First-principles data

[HSE03] InGaSSe, sheet: EA = 4.37 eV
[HSE03] Lu3InGaN5 (R3m): calculated direct band gap = 2.521 eV
[HSE06@PBE] ordered Zr₀.₅Hf₀.₅O₂ (P4̄m2): calculated direct band gap = 6.347 eV
[PET-OMat-S (machine-learned potential)] ordered CdSe₀.₅Te₀.₅ (P3m1), +3% biaxial strain in the (0001) plane: lowest zone-center optical phonon frequency (negative if imaginary) = 32.33 cm⁻¹
[r2SCAN] LaRu₃Pb₂ (P6/mmm), at 6 GPa: DOS near E_F (about ±0.2 eV) = 0.841 states/eV per atom, degree of spin polarisation around E_F = -27.17 %, highest spin moment of any atom = 0.520 μ_B
[PBEsol0] HfSnGe₂O₈ (Cm), on the lattice of HfTiGe2O8: calculated band-gap energy = 4.94 eV
[PBEsol] Cd₄SSe₂Te (Cm): CBM effective mass = 0.05 m₀
[PBE] La₂CoHfO₆ (Fm3̄m), on the lattice of La2CoTiO6: net magnetic moment μ = 0.09 μ_B/atom
[r2SCAN] SnSiGe2O8 (C2/m), C2/m order with 67% unlike pairs: total energy with respect to the P1̄-ordered phase = -11.06 meV per atom
[MACE-MPA-0+D3(BJ) (machine-learned potential)] AgAuRe2O8 (I-4) (remark: doubtful: it relaxed to a cell whose proportions differ from the given one's by over 8%; without LO-TO splitting): highest optical phonon frequency at Γ = 921 cm⁻¹
[PBE] La₂Mn₃Si₂ (P2₁/c): highest spin moment of any atom = 2.790 μ_B
[SCAN] Cu₃Se₂ (Cmm2), -3.6% biaxial strain in the (001) plane: DOS near E_F (about ±0.2 eV) = 0.753 states/eV per atom
[PBE] In₂Al₂As₂SbP (Pm), -2% biaxial strain in the (100) plane: calculated direct band gap = 0.331 eV
[LDA] Ba₃Sc₂O₆ (I4/mmm) (remark: doubtful: it includes the strain energy of another functional's geometry): heat of formation = -3.41 eV/atom
[PBE] CaCdZnS₃ (P3m1), -2% biaxial strain in the (0001) plane: lowest zone-center optical phonon frequency (negative if imaginary) = 25.85 cm⁻¹, mean clamped-ion dielectric constant = 5.239, mean long-wavelength refractive index = 2.289
[PBEsol] YScTa2O8 (P2), +0.8% biaxial strain in the (001) plane: a = 5.001 Å, lattice parameter b = 5.696 Å, unit cell dimension c = 5.146 Å, density = 7.077 g cm⁻³, mean nearest-neighbor separation = 1.968 Å, shortest Ta nearest-neighbour distance = 1.894 Å